First-principles data

| formula | symmetry | functional | result | observed |
|---|---|---|---|---|
| La4Ag2InAl | R-3m | r2SCAN | lanthanum 5d density of states at the Fermi energy per eV per lanthanum atom 1.10; lanthanum 4f density of states at the Fermi energy per eV per lanthanum atom 0.085; silver 4d density of states at the Fermi energy per eV per silver atom 0.093; indium 5s density of states at the Fermi energy per eV per indium atom 0.025; indium 5p density of states at the Fermi energy per eV per indium atom 0.66; aluminum 3p density of states at the Fermi energy per eV per aluminum atom 0.67 | - |
| α-Ga | - | r2SCAN | bulk modulus B0 64 GPa | bulk modulus = 56.9 GPa (α) |